Computed values

WC-type TaC (P-6m2), neutral C vacancy, 36-atom cell, Ta-rich by r²SCAN+SOC (remark: doubtful: it includes the strain energy of another functional's geometry) => E_form 0.31 eV
(110)-oriented InP surface, film 12.5 angstroms in thickness by r²SCAN => CBM depth below vacuum 3.93 eV; vs experiment: electron affinity = 4.38 eV (single crystal, (110) face, photoelectric threshold minus gap)
In2SbAs (P-4m2), neutral As-on-In antisite (next to 4 As), 32-atom cell by GGA-PBE => average outward breathing displacement of the defect's nearest neighbours -0.048 Å, maximum displacement of a host atom from its unrelaxed position 0.052 Å
Pb₄Sn₂S₄TeSe (Amm2, no. 38) by GGA-PBE => avg. distance from Se to its 5 NNs 3.083 Å